DFT (r2SCAN) predicts that MoN2Ta3 [P3m1, No. 156] ((0001) in-plane biaxial strain of +3%) has a lattice strain Δd/d0 of the (0001) planes of -3.119 %.